Computed values

Crystal  Space group  System  Functional  Remark  Result
intermetallic Sc2NbZn  P4/mmm  point defect Sc(Zn)^0, 32-atom supercell, elemental reference states  HSE  doubtful: it includes the strain energy of another functional's geometry  E_f 2.04 eV
tin germanide SnGe2  Cmcm  (001) face, 13.7 Å layer with hydrogen surface passivation  HSE  -  DOS near E_F (about ±0.2 eV) 0.028 states/eV per atom
A15 Nb3Ge  Pm-3n  substitutional vanadium impurity at the niobium site, 1/24 substitution  GGA-PBEsol  -  DOS near E_F (about ±0.4 eV) 1.108 states/eV per atom
Ga4VO8  C2/m  Si substituting for Ga (4-fold site), 1 in 8  r²SCAN  -  calculated largest energy gap near the Fermi level 1.504 eV; calculated energy separation between the highest filled and lowest empty states 0.485 eV
ZrIrGa2  Cmcm  (010) surface, 9.7 Å film  GGA-PBEsol  -  work function φ 3.95 eV
ordered Sc3In0.25Al0.75  P4/mmm  point defect Cd(Al) (site 2 of 2), 1/6 substitution  HSE  -  DOS near E_F (about ±0.4 eV) 1.094 states/eV per atom
CsClF6  R-3  neutral F interstitial, 24-atom cell  r²SCAN  -  calculated largest energy gap near the Fermi level 2.227 eV; calculated energy separation between the highest filled and lowest empty states 2.227 eV
intermetallic La2Rh3Al  R-3m  point defect V(La)^0, 24-atom host supercell  OFR2  -  DOS near E_F (about ±0.4 eV) 0.478 states/eV per atom